Simulation summary

| crystal | system | functional | remark | lower limit of log10 of the uptake-rate ratio Cu(111)/SiO2 at 250 °C | lower limit of log10 of the uptake-rate ratio Cu(111)/SiO2 at 400 °C | lower limit of log10 of the uptake-rate ratio Cu(111)/SiO2 at 550 °C | upper bound on log10 of the uptake-rate ratio, Cu(111) to SiO2, at 250 °C | upper bound on log10 of the uptake-rate ratio, Cu(111) to SiO2, at 400 °C | upper bound on log10 of the uptake-rate ratio, Cu(111) to SiO2, at 550 °C |
|---|---|---|---|---|---|---|---|---|---|
| bare Cu(111) versus amorphous SiO2 with 4.1 OH per nm² | initial uptake of MoO2Br2 with no inhibitor, precursor at 10 Pa | transition-state theory on rev-vdW-DF2//r2SCAN+rVV10 (no better than guessing on published processes) | this method missed its lab check on sticking probabilities; first steps on ideal surfaces, not a film's selectivity; one patch of a glass that a learned potential made; the limits are for a further step that takes 1 s or no time; the slab has a lower form; this approach missed its lab check on selectivity | 0.1 | -2.5 | -4.2 | 6.5 | 6.2 | 5.9 |